Simulation summary

(NO2)W2F13 (P-1), (110) surface by r2SCAN+rVV10 → surface energy 0.13 J/m2
tetragonal NbO5Sr3 (P4/mmm), (101)-oriented surface by r2SCAN+rVV10 → surface energy 1.07 J/m2
hexagonal C2TiV (P63/mmc), (10-10)-oriented surface by r²SCAN → surface energy 2.12 J/m2
monoclinic Ga4Te11Zn9 (Pm), (110)-oriented surface by r²SCAN → surface energy 0.34 J/m2
orthorhombic LuS2 (Pnma), (201)-oriented surface by r2SCAN+rVV10 → surface energy 0.68 J/m2
orthorhombic Ge2Pt3Te (Pnma), (031)-oriented surface by r2SCAN+rVV10 → surface energy 0.94 J/m2
ilmenite-type GeO3Zn (R-3), (0001)-oriented surface by r²SCAN → surface energy 0.62 J/m2
PON (Cc), (110) surface by r²SCAN → surface energy 1.29 J/m2
orthorhombic Ge2MnO6 (Pnnm), (100)-oriented surface by r²SCAN → surface energy 1.11 J/m2
orthorhombic Mg2NSb (Cmcm), (010)-oriented surface by r²SCAN → surface energy 0.28 J/m2
romarchite (OSn), (001)-oriented surface by r2SCAN+rVV10 → surface energy 0.27 J/m2
rhombohedral As4LiY3Zn (R3m), (0001)-oriented surface by r2SCAN+rVV10 → surface energy 0.90 J/m2
Ga8Te7Se5 (P1), (010) surface by r2SCAN+rVV10 (remark: may be polar) → surface energy 0.55 J/m2
Li8Mg3CdSi4Te16 (P-4), (112) surface by r²SCAN → surface energy 0.41 J/m2
trigonal BeCr2Si3 (P3112), (0001)-oriented surface by r²SCAN → surface energy 1.73 J/m2
tetragonal As2CsInZn (I-4m2), (103)-oriented surface by r2SCAN+rVV10 → surface energy 0.47 J/m2
BaMg3Ag2 (P6/mmm), (10-10) surface by r²SCAN → surface energy 0.72 J/m2
NaGeNbO5 (Cc), (110) surface by r2SCAN+rVV10 → surface energy 1.09 J/m2
cubic IrSr2 (Fm-3m), (331)-oriented surface by r²SCAN → surface energy 0.61 J/m2
cubic In2Ir4Sb3Ta3 (P-43m), (211)-oriented surface by r2SCAN+rVV10 (remark: may be polar) → surface energy 2.09 J/m2
GaAl3As4 (I-42m), (102) surface by r²SCAN → surface energy 0.82 J/m2
orthorhombic BaGa2Si4 (Fddd), (031)-oriented surface by r²SCAN → surface energy 0.83 J/m2
monoclinic C9Ta5Ti7 (Cm), (20-3)-oriented surface by r²SCAN → surface energy 2.19 J/m2
tetragonal Cu5NaS8V2 (P-42m), (001)-oriented surface by r²SCAN (remark: may be polar) → surface energy 0.30 J/m2
monoclinic BiRuTe (P21/c), (11-1)-oriented surface by r2SCAN+rVV10 → surface energy 1.24 J/m2
Ca2Pb3Si3O11 (P-6), (10-11) surface by r²SCAN (remark: may be polar) → surface energy 0.79 J/m2
orthorhombic B2TcY (Pnma), (100)-oriented surface by r²SCAN → surface energy 2.37 J/m2
cubic Cu3Ga (Pm-3m), (211)-oriented surface by r²SCAN → surface energy 1.46 J/m2
tetragonal Mo4ReSi3 (I4/mcm), (001)-oriented surface by r²SCAN → surface energy 2.38 J/m2
hexagonal RuTc3Y2 (P63/mmc), (10-11)-oriented surface by r²SCAN → surface energy 2.08 J/m2
rhombohedral CsF6Fe (R-3), (41-50)-oriented surface by r²SCAN (remark: perhaps lowered by a distortion) → surface energy 0.11 J/m2
monoclinic Au2MgO4 (P21/c), (120)-oriented surface by r²SCAN → surface energy 0.44 J/m2